Crystal; Symmetry; System; Functional; Remark; Result
amorphous In-Ga-Zn-O (In:Ga:Zn = 1:3:6); -; "Zn atom (bonded to 4 O; 3.79 Å from the defect) at interstitial H (charge -1; as a hydroxyl; nearest metals Zn at 2.6 Å, Zn at 2.7 Å, Zn at 2.9 Å, Ga at 3.0 Å and In at 3.2 Å)"; DFT-r2SCAN; "such values missed their lab check; a learned potential made the glass; it may ionize in a larger cell; metals trap two of the electrons, and in HSE06 such forms are almost never as stable as charge +1; the sign means little, as η is near 1"; "⁶⁷Zn quadrupolar coupling constant C_Q -11.8 MHz; quadrupole asymmetry parameter η 0.96"
amorphous Si3N4 with 4.3 NH2 and 4.3 NH per nm²; -; "Cl atom (bonded to Ta; accepting an H bond from N; one of 5 alike) of intact adsorbed TaCl5, coverage 0.86 per nm²"; r2SCAN ΔSCF on r2SCAN+rVV10 geometries; "not checked against measurements; one small patch, and a learned potential made the glass; the surface is metastable, as it has a lower form; a bond of the surface opens"; "Cl 2p3/2 chemical shift referenced to gas-phase TaCl5, mean of 5 Cl bonded to Ta -3.41 eV; initial-state contribution to the Cl 2p3/2 core-level shift relative to Cl bonded to Ta in gaseous TaCl5, a mean over 5 such atoms -2.44 eV; final-state part of the Cl 2p3/2 XPS binding-energy shift relative to Cl bonded to Ta in isolated TaCl5, mean over 5 such atoms -0.97 eV"
monolayer PtSe2 on a polar monolayer of CuBiP2S6; -; √3×√3 on 1×1 cells, rotated by 30°, the polar layer strained to fit, as the polar layer's dipole switches from away from PtSe2 to toward it; HSE06-D3(BJ) on r2SCAN+rVV10 geometries; not checked against measurements; variation of the out-of-plane electrostatic potential step Δφ (upper vacuum minus lower vacuum) 0.645 V
Bi on Ta's site in amorphous Ta4N5; -; mean over sites; RPBE on r2SCAN geometries; "not checked against measurements; a learned potential made the glass; some hops differ from the host atom's; only 2 sites gave a value; sites were chosen for an easy hop of the host's atom"; "dopant–vacancy pair binding energy, adjacent Ta vacancy, positive if attractive -0.07 eV; relative activation energy for vacancy hopping vs Ta (barrier difference less binding) -0.04 eV"
theta-Al2O3; -; Ga_Al–F_O pair, charge 0, spin 1/2, on the Al site with 4 O at a mean 1.77 Å and the O site with 3 Al at a mean 1.83 Å, about Cs symmetry, nucleus: O with 3 Al at 1.77 to 1.88 Å, 3.46 Å from the atom with the most spin, mean of 2 alike; r2SCAN on HSE06 geometries; this charge is never the stable one; "¹⁷O quadrupole coupling constant 3.19 MHz; spin density integrated over the atom's Voronoi cell 0.008 electrons"
reaction H2* → 2 H* on Al-terminated RuAl(100) precovered with 5.6 I per nm²; -; 1.07 nm² surface supercell; optB88-vdW//rev-vdW-DF2; "not checked against measurements; a stray imaginary mode, so a lower structure may lie near"; surface reaction energy ΔE, each adsorbate in its own cell -0.21 eV
polar orthorhombic (Pca21) HfO2 with Si on 3.12% of the cation sites and Ce on 3.12% of the cation sites; -; stress-free, one quasi-random Hf30SiCeO64 cell; DFT (LDA); not checked against measurements; average ion-clamped dielectric constant ε∞ 5.21
surface reaction N2H4(ads) → 2 NH2(ads) on Mo(321) with C6H6 preadsorbed at a coverage of 1.2 nm⁻²; -; 1.67 nm² surface supercell; RPBE//rev-vdW-DF2; "no saddle was found on the path; the clean surface's cell may differ in width"; peak energy shift ΔE_peak vs. the clean surface (proposed path, gas-referenced energies) 0.15 eV
GaAs; -; Ag_Ga, total spin moment of 2 μB in the 0 charge state and 1 μB in the -1 charge state; DD-r2SCAN; "the carrier changes its orbital on the way; such barriers missed their lab check, and real ones can be far lower"; "Marcus barrier for electron capture in charge state 0 2.49 eV; Marcus activation energy for hole capture by the defect in charge state -1 0.21 eV"
monoclinic HfO2; P21/c; Sr_Hf–C_O pair, charge state +2, at the O site coordinated by 3 Hf at 2.04–2.14 Å; DFT-r2SCAN; -; "Bader atomic charge at a single O site (distance to defect centre: 1.6 Å) -1.32 e; Bader atomic charge at a single O site (distance to defect centre: 1.9 Å) -1.27 e; Bader atomic charge at a single Hf site (distance to defect centre: 2.8 Å) 2.57 e; Bader atomic charge at a single O site (distance to defect centre: 2.8 Å) -1.34 e; Bader atomic charge at a single O site (distance to defect centre: 2.9 Å) -1.34 e; Bader atomic charge at a single Hf site (distance to defect centre: 3.2 Å) 2.63 e"
a-CaMgSi2O6; -; reaction Ca-O + H2 → Ca-H + H-O of one molecule with one Ca-O bond, one 2.33 Å bond taken as typical, Ca (attacked, 8 O neighbours) and O (leaving, 1 Si, 1 Mg and 2 Ca neighbours at 84°, 91° and 140° to the bond); transition-state theory on r2SCAN+rVV10; "not checked against measurements; a learned potential made the glass; other bonds change too; may be several orders of magnitude too high; the search is unsure in glasses with a metal; rough, as the saddle's unstable mode wasn't resolved; no tunnelling or back reaction"; log10 per-bond rate (s⁻¹, equilibrated with 1 bar of gas, 25 °C) -29.8
H-containing amorphous SiBCN (8 at.% H, simulated as Si28B24N54C8H10); -; reaction B-C + CH3OH → B-OCH3 + H-C of one molecule with one B-C bond, at one 1.6 Å bond picked as typical, with the attacked B bonded to 2 N and 1 C, and the leaving C to 2 B and 2 Si at angles of 92°, 118° and 121° to the bond, in the product; r2SCAN+rVV10; the glass is a bond-switching model; "net atomic charge on the attacked B (Bader) 2.31 e; Bader charge of the leaving carbon -2.04 e; AIM charge on the oxygen atom from the reactant molecule -1.40 e; QTAIM charge of the transferred H atom 0.05 e"
gas-phase abstraction by CH3 from the iridium dicarbonyl Ir(EtCp)(CO)2, yielding Ir(cyclo[C(CH2CH2)CHCHCHCH])(CO)2 and CH4; -; -; transition-state theory with Eckart tunneling on r2SCAN-D4//ωB97X-D3(BJ); not checked against measurements; "log10 rate constant (cm3 molecule-1 s-1, 100 °C, high-P limit) -18.5; log10 rate constant (cm3 molecule-1 s-1, 200 °C, high-P limit) -17.6; log10 rate constant (cm3 molecule-1 s-1, 300 °C, high-P limit) -16.9; log10 rate constant (cm3 molecule-1 s-1, 400 °C, high-P limit) -16.4"
β-Ga2O3; -; Zn_Ga–C_O pair, charge 0, spin 1/2, on the Ga site with 4 O at a mean 1.84 Å and the O site with 3 Ga at a mean 1.87 Å, about C1 symmetry, nucleus: Ga with 4 O at 1.81 to 2.00 Å, 2.85 Å from the atom with the most spin; PBEsol on HSE06 geometries; -; "nuclear quadrupole coupling constant (NQCC) of gallium-69 43.6 MHz; spin density integrated over the atom's Voronoi cell 0.004 electrons"
4H-SiC; -; S_Si, 4H, q = -1, Cs symmetry; DFT-r2SCAN; -; "average distance between the defect S and its 3 neighbouring C atoms in a supercell of 96 lattice sites sampled at a single k-point 1.910 Å; total magnetic moment (spin contribution) 1 μ_B"
m-ZrO2; -; Rh_Zr, charge -2, spin 1/2, about C1 symmetry, nucleus: O with 3 Zr at 2.08 to 2.15 Å, 2.85 Å from the atom with the most spin; r2SCAN on HSE06 geometries; this charge is never the stable one; "¹⁷O quadrupole coupling constant 1.95 MHz; spin density integrated over the atom's Voronoi cell 0.005 electrons"
non-crystalline In-Ga oxide of metal composition In:Ga = 2:1; -; "Ga atom (bonded to 4 O; 3.43 Å from the defect) at interstitial H (charge -1; as H on metal; nearest metals Ga at 1.6 Å, In at 2.1 Å, Ga at 3.0 Å, Ga at 3.1 Å and Ga at 3.4 Å)"; DFT-r2SCAN; "such values missed their lab check; a learned potential made the glass; usually not the lowest form at this charge"; "⁷¹Ga quadrupole coupling constant (C_Q) 23.5 MHz; quadrupole asymmetry parameter η 0.55"
gas-phase TS for protolytic formation of Mo(CH2CHCH2)3(NH2NH) from Mo(CH2CHCH2)4 and N2H4 with release of CH3CHCH2; -; on the singlet potential energy surface; ωB97X-D3(BJ); -; "modulus of the imaginary frequency ω‡ 1224 1/cm; net charge of the first reactant fragment from Hirshfeld population analysis 0.00 e"
W/o-Hf0.5Zr0.5O2/W stack in short circuit ((001)-oriented Pca2_1 film, (110)-oriented metal); -; film: ordered alloy of 8 cation planes, electrodes: bcc W strained to the film, interfaces: abrupt, single domain, P reference: cubic fluorite, added O at top interface: 1/2 per outermost cation, P direction: away from top interface; RPBE on r2SCAN+rVV10 geometries; not checked against measurements; Ez in the film (+z along the out-of-plane polarization) 2.2 MV/cm
amorphous In-Zn oxide (In:Zn = 2:1); -; In atom (bonded to 5 O at 2.06 to 2.38 Å), defect-free, quenched sample 4; r2SCAN with semicore states; "such values missed their lab check, which had only other elements; a learned potential made the glass"; nuclear quadrupole interaction constant C_Q(¹¹⁵In) -350 MHz
decomposition of surface-bound CCH2CHCCCHCHC to surface-bound CCHCHCCCHCHC and hydrogen adatom on Ir(100); -; -; r2SCAN+rVV10//rev-vdW-DF2; not checked against measurements; surface reaction energy ΔE, each adsorbate in its own cell -0.28 eV
Ru; P63/mmc; ordered Co-for-Ru substitution (1 per 16 Ru sites), cell formula Ru15Co, SG P-6m2, charge 0, tensile axis [0001], other σij = 0; RPBE; "not checked against measurements; may be of another magnetic state; earlier instabilities weren't tested; the pure host has one before its peak"; "ideal strength in tension (first peak of the true stress vs. strain curve) 35.3 GPa; engineering tensile strain at peak stress 10 %; ideal tensile strength change (σ_alloy − σ_host)/σ_host -11.4 %"
N vacancy near the interface of SiO2 on Si3N4 (model 2); -; within a-Si3N4, 4.9 Å beyond interface 2, first shell of 3 Si; TASK; "one site in one model; a metastable level in HSE06; the glass itself may hold the carrier; not converged with the cell's size; the same calculation in HSE06 missed its lab check"; Et − Ev (-1/-2), a-Si3N4 3.93 eV
Hf(NH)Cl3(a) → Hf(NH)Cl2(a) + Cl(a) on HfN(100)-Hf/N; -; -; rev-vdW-DF2; this method puts whole depositions too far uphill; surface reaction energy ΔE, each adsorbate in its own cell 0.78 eV
α-cristobalite SiO2(101) with 4.9 single silanols per nm²; -; "band of the bend of OH bonded to Si (mixed with the Si-O stretch of OH bonded to Si; 2 modes per cell) at the reacting site after the step O-H* + Si(nPr)Cl3 → O-SiCl3* + C3H8, 1.6 nm² cell"; DFT-PBEsol; "not checked against measurements; the product may have lower forms"; absolute IR intensity A per cell (E-field perpendicular to the surface) 160 km/mol
In3AlAs4; P-43m; Ir_Al, chemically ordered alloy; r2SCAN+rVV10 with HSE06 band edges; a charge may not be stable; lowest thermodynamically stable charge state -1 e
cubic BAs; F-43m; Ni_B, total spin moment of 2 μB in the -1 charge state and 1 μB in the -2 charge state; DFT-r2SCAN; -; "total mass-weighted distortion ΔQ (-1/-2) 1.72 amu^½ Å; maximum displacement of any atom between the q = -1 and q = -2 geometries 0.11 Å"
CuAl2; I4/mcm; unsupported 0.75-nm-thick nanosheet with (101) faces, made, 12 atomic planes, both surfaces ending in Al 0.34 Å above the adjacent Cu plane as cut, ordered O overlayer adsorbed on the upper surface at 4.3 atoms nm⁻², current in the [1-1-1] direction at 300 K, from atomic-sphere projections; DFT-r2SCAN; -; "ballistic conductance fraction on the O adatoms 4.1 %; layer-resolved ballistic conductance fraction (layer 1 from the top, Al plane) 6.2 %; layer-resolved ballistic conductance fraction (layer 2 from the top, Cu plane) 13.2 %; layer-resolved ballistic conductance fraction (layer 3 from the top, Al plane) 4.6 %; layer-resolved ballistic conductance fraction (layer 4 from the top, Al plane) 3.3 %; layer-resolved ballistic conductance fraction (layer 5 from the top, Cu plane) 14.1 %"
zinc-blende GeSi; -; Pd_Si; DD-RSH-CAM; less sure for a partly filled d or f shell; "(+/0) charge transition level above the VBM 0.21 eV; (+/0) charge transition level below the CBM 0.80 eV"
surface step SiH4* + F* → SiH3* + HF* on the Si-terminated NbSi2(10-12) surface carrying 16.3 preadsorbed F per nm²; -; 1.53 nm² surface supercell; r2SCAN+rVV10//rev-vdW-DF2; "the same calculation in rev-vdW-DF2 missed its lab check on clean surfaces' barriers; the layer has a lower arrangement that the search missed; the surface itself rearranges; the layer rearranges into a higher form than its reference, and a lower one may exist; may include a further rebuilding of the surface; only an estimate, as no saddle converged; it binds differently on the clean surface"; transition-state energy relative to that on the clean surface, both referenced to the gas phase 2.21 eV
reaction MoO2Cl2(g) + 9 SiH2I2(g) → MoSi2(s) + 2 SiI3OH(g) + 4 SiHI3(g) + SiCl2(g) + 6 H2(g); -; -; optB88-vdW//rev-vdW-DF2; this method missed its lab check, putting depositions too far uphill; "reaction energy without zero-point or thermal corrections -2.56 eV; free energy of reaction, ΔGr, at 200 °C and a partial pressure of 1 bar for each gas -3.72 eV; free energy of reaction, ΔGr, at 300 °C and a partial pressure of 1 bar for each gas -3.95 eV; free energy of reaction, ΔGr, at 400 °C and a partial pressure of 1 bar for each gas -4.21 eV"
α-MoO3; Pnma; Se_O, at the 4c position, 1 × Mo at ⟨d⟩ = 1.67 Å, Δμ = 0 for every species exchanged, relative to its elemental phase; DFT-HSE06; not checked against measurements; "defect formation energy E^f for a mid-gap Fermi level 2.40 eV; most stable charge state with the Fermi level at midgap 3 e; E_f(q = +4, EF = E_VBM) -4.48 eV; E_f(q = +3, EF = E_VBM) -2.88 eV; E_f(q = +2, EF = E_VBM) -0.88 eV"